DFT results

r2SCAN+rVV10 predicts that B2 KCl in #221 has a formation energy of -2.26 eV per atom. In experiments on KCl (sylvite, Fm-3m), the formation enthalpy is -435.9 kJ/mol (298 K).
HSE gives monoclinic LiPO3 in #15 a calculated band gap of 7.84 eV.
r²SCAN predicts that half-Heusler DyAuSn has a formation energy of -0.98 eV per atom.
r2SCAN+U predicts that rhombohedral MgNiTc2O6 in #146 has a lead of parallel spins over the best other order of -155 meV per magnetic atom.
r²SCAN predicts that monoclinic NiSiP4 in #14 has a volume of 14.5 Å³ per atom.
r2SCAN+U gives Ni2FeOF5 in I41md (remark: the magnetic order is undecided) a net magnetic moment of 0.00 μB per atom.
GGA-PBE predicts that BaMgSiSe4 in Ama2 has a volume of 29.9 Å³ per atom.
r²SCAN predicts that trigonal NaCd2ScTe4 in #164 has a net magnetic moment of 0.00 μB per atom.
PBEsol+U+V (U and V by linear response) predicts that YMo3O6 in R3 (element: Mo) has a largest moment of an atom by PBEsol+U+V of 1.76 μB.
PBEsol+DMFT at 600 K, paramagnetic gives T′-La2CuO4 (double counting: following, kelvin: 600) a paramagnet's largest lasting local moment along one axis by DMFT of 0.2 μB and a largest instantaneous local moment along one axis by DMFT of 0.73 μB.
PBEsol+DMFT at 600 K with a fixed double counting predicts that trigonal Hg2CoPd3Se6 in #164 has a magnetic ions' share of the states at the poorer edge of the gap by DMFT, taken as 0 if there is no gap or a wide band sets it of 0.0 %.
r²SCAN gives cubic MgIr2 in #227 a shear modulus of 77.4 GPa and a Young's modulus of 207 GPa.
GGA-PBE gives RbMnAs in P4/nmm a density of 3.55 g/cm³, an energy above competing phases of -43 meV/atom, a cohesive energy of 2.90 eV/atom and a states at Fermi level of 0.36 per eV per atom.
r2SCAN+rVV10 predicts that orthorhombic Cs2WO3Te in #36 has a calculated band gap of 2.96 eV.
r2SCAN+rVV10 gives tetragonal NaIn2Cl3 in #139 a formation energy of -1.32 eV per atom.
r2SCAN+rVV10 predicts that rhombohedral Zr2NCl2 in #166 has a net magnetic moment of 0.00 μB per atom.